First-principles data

- Mg5Zn4 (space group I4/mmm), (100) face, thickness t = 4.4 Å: HSEsol computed E_gap 0.00 eV